AlGa<sub>6</sub>P<sub>2</sub>As<sub>5</sub> in Cm, Ge-for-Ga substitution (site 6 of 6), 1 of 12 replaced by DFT-r2SCAN (remark: doubtful) -> substitution energy 1.7 eV
V<sub>2</sub>Ta<sub>3</sub>CN<sub>4</sub> in P-6m2, neutral C-on-N antisite defect (next to 6 Ta), cell size N<sub>atoms</sub> = 40 by r²SCAN+SOC -> density of states within about 0.4 eV of the Fermi level 0.436 states/eV per atom
delafossite PdCoO2 in R-3m by DFT-r2SCAN (remark: doubtful: the average over energy may be far from the value at the Fermi level itself, and can even change the other way) -> density of states within about 0.4 eV of the Fermi level 0.196 states/eV per atom
Ir<sub>4</sub>Zn<sub>4</sub>Cr in Cm by SevenNet-0 (machine-learned potential) -> elastic Debye temperature 201.2 K
Sc3RuPt2 in P-3m1, (10-10) surface, 7.9 Å film by PET-OMAD-S (machine-learned potential) -> surface energy 1.7 J/m²
ordered Hf<sub>0.5</sub>Zr<sub>0.5</sub>C in P3m1, Ta-for-Zr substitution (site 2 of 3), 1 of 9 replaced by DFT-HSE06 -> density of states within about 0.4 eV of the Fermi level 0.108 states/eV per atom
Zr2Sb in I4/mmm, (100) surface, 10.2 Å film by DFT-HSE06 (remark: doubtful: it includes the strain energy of another functional's geometry) -> surface energy 1.6 J/m²
Al<sub>8</sub>GaIn<sub>3</sub>As<sub>12</sub> in Cm by r²SCAN-L (remark: doubtful: it includes the strain energy of another functional's geometry) -> energy of mixing from InAl2As3 and GaAl2As3 in the Imm2 structure 2.785 meV/atom
VMoSe<sub>2</sub>Te<sub>2</sub> in P3m1, Sb-for-Mo substitution, 1 of 4 replaced by DFT-HSE06 (remark: doubtful: it includes the strain energy of another functional's geometry) -> substitution energy 3.8 eV
Ba2CaMoO6 in C2/m by DFT-PBEsol -> formation energy -2.8 eV per atom
Ho2Fe6BC3 in P-6m2 by PET-OMat-S (machine-learned potential) -> bulk modulus 240 GPa
W<sub>2</sub>Nb<sub>4</sub>C<sub>5</sub> in C2, P-for-C substitution (site 4 of 5), 1 of 15 replaced by HISS -> density of states within about 0.4 eV of the Fermi level 0.342 states/eV per atom
Sb<sub>2</sub>Se<sub>2</sub>Te in R-3m, P-for-Se substitution, 1 of 14 replaced by r²SCAN+D3(BJ) -> substitution energy 1.2 eV
LaYAu4 in P4/mmm, (110) surface, 10.6 Å film by DFT-r2SCAN -> surface energy 0.8 J/m²
GaAl4N5 in Immm, (001) surface, 21.7 Å film by DFT-PBEsol -> ionization energy 4.6 eV
Ge<sub>2</sub>Si<sub>13</sub>As in P1, far configuration by DFT (LDA) (remark: doubtful: it includes the strain energy of another functional's geometry) -> interaction energy of the pair (negative for attraction) 0.009 eV
MgPb2Sn2S5 in R3m, Se substituting for S (site 3 of 5), 1 in 15 by PET-MAD-S 1.6 (machine-learned potential) -> substitution energy 0.2 eV
CoLiC<sub>4</sub>O<sub>4</sub> in P-43m, B-for-C substitution, x_B = 25% by DFT-HSE06 -> calculated widest gap near the Fermi level 1.820 eV, calculated gap between filled and empty levels 1.663 eV, net spin moment of the cell 1 μB, largest spin moment on one atom 0.613 μB
PdLaSb<sub>2</sub> in P4/nmm by DFT-r2SCAN -> volume 26 Å³ per atom
Zn<sub>3</sub>Mg<sub>2</sub>S<sub>4</sub>O in C2 by r²SCAN+D3(BJ)-ATM -> formation energy -1.4 eV per atom
Mo<sub>2</sub>WS<sub>6</sub> in Cm by rVV10 -> calculated widest gap near the Fermi level 0.865 eV, calculated gap between filled and empty levels 0.865 eV
BiInTi<sub>4</sub>N<sub>2</sub> in P-6m2, B-for-N substitution, 1 of 8 replaced by DFT-PBEsol -> density of states within about 0.4 eV of the Fermi level 0.631 states/eV per atom
Sc<sub>2</sub>Y<sub>3</sub>, film with its surfaces parallel to the (001) planes, ~8 Å slab cut parallel to the {11-21} planes of the hexagonal parent structure by DFT-HSE06 -> calculated band gap 0.0 eV
ordered GaP<sub>0.875</sub>As<sub>0.125</sub> in P1, neutral Ga monovacancy (site 5 of 8), cell size N<sub>atoms</sub> = 32 by DFT-PBEsol (remark: doubtful) -> net spin moment of the cell 0.081 μB, largest spin moment on one atom 0.020 μB
ordered In<sub>0.2</sub>Ga<sub>0.8</sub>Sb(1 0 0) in Imm2, film thickness 8.8 Å by DFT-HSE06 -> ionization energy 4.9 eV
SnRb<sub>2</sub>Te<sub>5</sub> in Fmmm by DFT-PBEsol -> calculated widest gap near the Fermi level 0.504 eV, calculated gap between filled and empty levels 0.504 eV
Al<sub>4</sub>Ni<sub>2</sub>Mn in R-3m, neutral Ni monovacancy, cell size N<sub>atoms</sub> = 28 by HISS -> density of states within about 0.4 eV of the Fermi level 0.226 states/eV per atom, spin polarisation near the Fermi level 18.82 %, net spin moment of the cell 15.12 μB, largest spin moment on one atom 4.021 μB
Pt<sub>2</sub>VS<sub>4</sub>Te<sub>2</sub> in C2/m, atomically thin sheet, 2-layer by DFT-r2SCAN -> density of states within about 0.2 eV of the Fermi level 0.130 states/eV per atom, largest spin moment on one atom 1.411 μB
ordered TaMo<sub>0.75</sub>W<sub>0.25</sub>N in I4mm by PET-OMat-S (machine-learned potential) -> bulk modulus 306 GPa
AlSrBa<sub>2</sub>O in P4/mmm by DFT (LDA) -> density of states within about 0.4 eV of the Fermi level 0.668 states/eV per atom
Pt<sub>3</sub>MnO<sub>6</sub> in Cmmm, neutral O monovacancy (4-fold site), cell size N<sub>atoms</sub> = 30 by DFT-HSE06 (remark: not the ground state) -> calculated widest gap near the Fermi level 0.275 eV, calculated gap between filled and empty levels 0.275 eV, net spin moment of the cell 13 μB, largest spin moment on one atom 4.572 μB
MoNbHf<sub>2</sub>C<sub>4</sub>(11-20) in R3m, film thickness 8.0 Å by DFT-r2SCAN -> calculated band gap 0.0 eV